Compound & System & Theory & Specific surface energy [J m-2] \\
\hline
delta-NiIn (211) & without spin polarization & r2SCAN+rVV10 & 1.50 \\